Calculated properties

Within DFT (r2SCAN), MoRh [R-3m] is found to have a heat of formation of -0.01 eV atom⁻¹.